Calculated properties

Calculations on a single Co adatom on Mo(110) with Ni in a quarter of its top layer with DFT-PBEsol (remark: not checked against measurements; the added element's arrangement is assumed) yield a hopping diffusion barrier in the easiest direction of 0.667 eV and a barrier for exchange with a surface atom of 0.708 eV.
Calculations on an ordered alloy with Ti substituting for 1 of 16 Si atoms in silicon (Si) (Fd-3m) (neutral Si15Ti cell of symmetry F-43m, in tension along [111], other stresses relaxed) with DFT-r2SCAN yield a distance between the Si-Si neighbours that the load stretches most (at 12.5% tensile strain) of 2.640 Å, a distance between the Si-Si neighbours that the load stretches most (at 15% tensile strain) of 2.719 Å, a distance between the Si-Si neighbours that the load stretches most (at 17.5% tensile strain) of 2.815 Å, a distance between the Si-Si neighbours that the load stretches most (at 18.4% tensile strain) of 2.878 Å, a distance between the Si-Si neighbours that the load stretches most (at 20% tensile strain) of 2.969 Å and a distance between the Si-Si neighbours that the load stretches most (at 22.5% tensile strain) of 3.241 Å.
Calculations on interstitial H in amorphous In-Ga-O with an In/Ga atomic ratio of 1/1 (180-atom sample no. 4) with r2SCAN + transition-state theory (remark: a learned potential made the glass; not checked against measurements) yield a ratio of the proton's diffusivity to the deuteron's (at 100 °C) of 3.8, a ratio of the proton's diffusivity to the deuteron's (at 200 °C) of 2.6, a ratio of the proton's diffusivity to the deuteron's (at 300 °C) of 2.1 and a ratio of the proton's diffusivity to the deuteron's (at 400 °C) of 1.8.
With r2SCAN ΔSCF on r2SCAN+rVV10 geometries, we obtain for a surface Ru atom (bonded to 9 Ru, and to S of the adsorbate; 1.2 Å below the adsorbate-free surface's top heavy atom) beside intact adsorbed MeSH on Ru(0001)-(2×2) with 0.25 ML of O in hcp sites (coverage 0.99 per nm²) (remark: its lab check passed, but had no case like this) a core-level Ru 3d5/2 binding energy (from the Fermi level, calibrated to one measured line) of 279.65 eV, a core-level Ru 3d5/2 binding-energy shift (relative to the substrate's own line) of -0.34 eV, an initial-state part of the Ru 3d5/2 shift (relative to the substrate's own line) of -0.36 eV and a final-state (screening) part of the Ru 3d5/2 shift (relative to the substrate's own line) of 0.02 eV.
Calculations on gaseous NiCl2(NCMe) (name: (acetonitrile)dichloronickel) with ωB97M-V//ωB97X-D3(BJ) yield a change in the anion's energy on relaxing from the neutral's geometry (the anion is in loosely held pieces) of -0.65 eV.
With r2SCAN ΔSCF on r2SCAN+rVV10 geometries, we obtain for a C atom (bonded to 3 H and N; one of 2 alike) of intact adsorbed 1,3-dimethylimidazol-2-ylidene on am-SiO2 with a surface OH concentration of 4.1 per nm² (coverage 0.69 per nm²) (remark: not checked against measurements; one small patch, and a learned potential made the glass; the surface is metastable, as it has a lower form; at best metastable, as a reacted form is lower) a core-level C 1s binding-energy shift (relative to C bonded to 3 H and N in gaseous IMe) of 0.48 eV, an initial-state part of the C 1s shift (relative to C bonded to 3 H and N in gaseous IMe) of 1.22 eV and a final-state (screening) part of the C 1s shift (relative to C bonded to 3 H and N in gaseous IMe) of -0.74 eV.
Calculations on an ordered monolayer of the amine C18H39N (R-NH2 → RNH2*, R = octadecyl) on bare W(110) (4.04 molecules per nm², 2 per cell) with BEEF-vdW on rev-vdW-DF2 geometries (remark: not checked against measurements) yield a reaction energy per molecule (from the uncoated surface and the gas, negative if favourable) of -1.81 eV and a work function of the uncoated surface of 5.07 eV.
With HSE06-D3//r2SCAN+rVV10, we obtain for HCl adsorbed on bare amorphous InGaZnO4 (coverage 0.86 per nm², intact) (remark: not checked against measurements; one small patch, and a learned potential made the glass; at best metastable, as a reacted form is lower in r2SCAN+rVV10) an adsorption energy (negative if bound) of -0.52 eV.